First-principles data

compound  case  functional  DOS within ~0.2 eV of EF [states/eV per atom]  ⟨vF⟩ [10⁵ m/s]
B1 VC  shear strain of +1.12% between the [110] and [001] directions  TASK  0.503  5.212